First-principles data

When a pair made of F substituting for O and Zn substituting for Sn in rutile tin dioxide (charge 0, spin 1/2, about Cs symmetry, nucleus: Sn with 6 O at 2.01 to 2.08 Å, 4.71 Å from the atom with the most spin) is calculated with HSE06 (remark: the isotropic part lacks core polarization), the smallest-magnitude principal value of the ¹¹⁹Sn hyperfine tensor is 13.3 MHz, the A(¹¹⁹Sn) principal value (middle in magnitude) is 13.3 MHz and the A(¹¹⁹Sn) principal value (largest in magnitude) is 14.3 MHz.